Simulation summary

r2SCAN with HSE06 band edges run on β-Ga2O3(001)/Hf2Cu interface (remark: this method failed its lab check) finished: electron injection barrier = 0.02 eV, hole injection barrier = 4.16 eV
r2SCAN with hybrid band edges run on amorphous Sc0.6Hf0.4O1.7 on a 4H-SiC substrate (remark: a learned potential made the glass; this method failed a lab check: barrier for electrons) finished: conduction band offset (Sc0.6Hf0.4O1.7 minus 4H-SiC) = 0.77 eV